First-principles data

compound & method & average electron effective mass [mₑ] \\
\hline
α-Ag3VO4 & PBEsol & 1.27 \\